- the gas-phase ion-pair formation e⁻ + GaI2 → GaI⁺ + I⁻ + e⁻: B2GP-PLYP-D3(BJ)//ωB97X-D3(BJ) (remark: not checked against measurements) thermochemical threshold energy at 0 K 7.21 eV
- adsorbed CH2CN on Co/Si-terminated CoSi2(110): rev-vdW-DF2 (remark: this method missed its lab check) formation energy (against CH4(g), NH3(g) and H2(g)) 2.65 eV
- isolated Cr atom on substrate-free 1H-NbS2 single layer with a through-thickness S divacancy, one S atom missing from each face at the same lateral site: RPBE on rev-vdW-DF2 geometries (remark: the same calculation in r2SCAN+rVV10 missed its lab check) energy relative to the free atom (at the transition state for passing through) -0.74 eV, energy relative to an adatom on the pristine sheet (at the transition state for passing through) 2.53 eV
- SiO2 on diamond(111), mean line of the regular C atoms inside the diamond in a stack: r²SCAN ΔSCF on HSE06 geometries (remark: one small model of the interface) core-level C 1s binding energy (from the valence band maximum of diamond, calibrated to one measured line) 284.87 eV
- C (#227), (110) face, stepped cleavage, 18.9 Å slab model with lateral cell dimensions of 2.52 × 7.12 Å: r²SCAN work function 4.79 eV [measured: C (diamond, Fd-3m): work function 4.8 eV (natural diamond)]
- HCl-induced splitting of Y(OH)2(H2O)-OY(OH)2(H2O) (Y2O3 model cluster) at its Y–O bond under aqueous conditions, 3 more waters included explicitly, 1 mol dm⁻³ etchant with its components already associated, metal first takes up the new ligand: LC-ωPBE-D3(BJ)/SMD//B3LYP-D4 (remark: this method missed its lab check; the change with temperature is unreliable; the metal has fewer neighbors than in many solids, so may react far more easily than its film; the metal may hold too few waters; ωB97M-V's barriers on metals are below measured ones; forms with a further bridge, which can be much lower, were left out) log10 of the Eyring rate per bond in s⁻¹ (80 °C, 1 mol/L of preassociated etchant) 5.1
- 8-formula-unit anatase TiO2 cell containing 2 substitutional Y_Ti and 2 interstitial Li_i, minimum-energy configuration among those examined, no residual stress, sp. gr. P-1, anatase parent-cell axes (a ≤ b): GGA-PBEsol (remark: the same calculation in PBEsol on the r2SCAN+rVV10 structure missed its lab check; the anatase cell is partly reconstructed) optical permittivity along a 5.81, optical permittivity along b 5.42, optical permittivity along c 5.22
- zinc-blende AlAs (F-43m), interstitial Zn, with the pure elements as reservoirs: rev-vdW-DF2 with HSE06 band edges (remark: a lower state may be missing; not checked against measurements) formation energy with Fermi level in mid gap 2.16 eV, most stable charge with Fermi level in mid gap 2 e